Calculated properties

r2SCAN+D3(BJ) gives a sheet of HfTe (P4/nmm) (2 layers) a ⟨dNN⟩ of 2.938 angstrom, a vertical distance between the top and bottom atoms of 11.69 angstrom and an average interlayer distance d of 7.295 angstrom.

GGA-PBEsol gives a (112̄0)-oriented film of YPd₂Sb (≈11-Å-thick layer with the outermost Pd substituted by Au, indices in the ordered crystal's lattice basis) a ⟨dNN⟩ of 2.774 angstrom, a vertical distance between the top and bottom atoms of 9.546 angstrom and a shortest interatomic distance between a substituted site and the remainder of the film of 2.877 angstrom.

GGA-PBEsol gives the (10-11) surface of Mo6Cr7 (R-3m) (4.1 Å film) (remark: doubtful) a ⟨dNN⟩ of 2.392 angstrom, a vertical distance between the film's topmost and bottommost nuclei of 3.331 angstrom and a minimum interatomic distance of 2.314 angstrom.

GGA-PBEsol predicts that the (110) surface of HfTiFeIr (F-43m) (4.4 Å film) has a ⟨dNN⟩ of 2.459 angstrom, a vertical distance between the film's topmost and bottommost nuclei of 2.450 angstrom and a minimum interatomic distance of 2.397 angstrom.

HSE06 hybrid DFT gives Cs₂GeF₂Cl₄(100) surface (I4/mmm) (14.0 Å thick film) a ⟨dNN⟩ of 2.369 angstrom, a vertical distance between the film's topmost and bottommost nuclei of 13.62 angstrom and a minimum interatomic distance of 1.794 angstrom.

r2SCAN meta-GGA predicts that Ag₂CuAl₂(101̄1) surface (R3̄m) (9.9 Å thick film) has a ⟨dNN⟩ of 2.528 angstrom, a vertical distance between the film's topmost and bottommost nuclei of 8.911 angstrom and a minimum interatomic distance of 2.433 angstrom.

GGA-PBEsol gives SmNi₄Sn₂(100) surface (I4/mcm) (7.6 Å thick film) a ⟨dNN⟩ of 2.545 angstrom, a vertical distance between the film's topmost and bottommost nuclei of 6.357 angstrom and a minimum interatomic distance of 2.422 angstrom.

r2SCAN meta-GGA gives the (010) surface of Pd3CuGa2 (Ibam) (6.6 Å film) a ⟨dNN⟩ of 2.511 angstrom, a vertical distance between the film's topmost and bottommost nuclei of 4.191 angstrom and a minimum interatomic distance of 2.487 angstrom.

HSE06 hybrid DFT predicts that tetragonal Na₃SbS₄(001) surface (P4̄2₁c) (10.8 Å thick film) has a ⟨dNN⟩ of 2.553 angstrom, a vertical distance between the film's topmost and bottommost nuclei of 10.10 angstrom and a minimum interatomic distance of 2.327 angstrom.

r2SCAN meta-GGA gives Sc₃RhCo₂Ge₃(010) surface (Amm2) (16.6 Å thick film) a ⟨dNN⟩ of 2.524 angstrom, a vertical distance between the film's topmost and bottommost nuclei of 15.40 angstrom and a minimum interatomic distance of 2.358 angstrom.

r2SCAN meta-GGA gives W₂Co(101) surface (I4/mcm) (3.7 Å thick film) a ⟨dNN⟩ of 2.434 angstrom, a vertical distance between the film's topmost and bottommost nuclei of 2.038 angstrom and a minimum interatomic distance of 2.393 angstrom.

r2SCAN meta-GGA predicts that YRhIn(101̄0) surface (P6̄2m) (12.8 Å thick film) has a ⟨dNN⟩ of 2.802 angstrom, a vertical distance between the film's topmost and bottommost nuclei of 11.26 angstrom and a minimum interatomic distance of 2.731 angstrom.

r2SCAN+D3(BJ) predicts that a two-dimensional crystal of ScClI₂ (C2/m) (2-layer slab) has a ⟨dNN⟩ of 2.688 angstrom, a vertical distance between the top and bottom atoms of 10.27 angstrom and an average interlayer distance d of 6.867 angstrom.

rVV10 predicts that a two-dimensional crystal of Ag₂RuBr₆ (R3̄) (layer number N = 1) has a ⟨dNN⟩ of 2.608 angstrom, a vertical distance between the top and bottom atoms of 2.953 angstrom and an a of 6.948 angstrom.

GGA-PBEsol predicts that MgZn₂S₃(100) surface (I4̄m2) (7.7 Å thick film) has a ⟨dNN⟩ of 2.297 angstrom, a vertical distance between the film's topmost and bottommost nuclei of 6.247 angstrom and a minimum interatomic distance of 2.260 angstrom.

GGA-PBEsol gives the (110) surface of MoMn2Al (P4/mmm) (8.3 Å film) a ⟨dNN⟩ of 2.474 angstrom, a vertical distance between the film's topmost and bottommost nuclei of 6.696 angstrom and a minimum interatomic distance of 2.424 angstrom.